First-principles data

baddeleyite-type hafnium oxide, nitrogen–hydrogen defect pair (N(O)–Hᵢ), on the O site with 3 Hf neighbours at a mean 2.08 Å, net spin 1 μB at charge +3 and 0 μB at charge +2, in a metastable form at charge +2 by DD-r2SCAN (remark: one charge is never the lowest (negative U); it has rearranged away from the named sites; the pair isn't bound at some charges; the host also self-traps holes; from an extrapolated curve; such barriers missed their lab check, and real ones can be far lower) -> classical capture barrier from the configuration-coordinate curves (hole capture at charge +2) 0.07 eV
beta-Si3N4 (space group P63/m), Sb on Si's site, net spin 1 μB at charge 0 and 0 μB at charge -1, in a metastable form at charge 0 by HSE06 (remark: it has rearranged away from the named sites; one charge is never the lowest (negative U); from an extrapolated curve; such barriers missed their lab check, and real ones can be far lower) -> classical capture barrier from the configuration-coordinate curves (hole capture at charge -1) 0.24 eV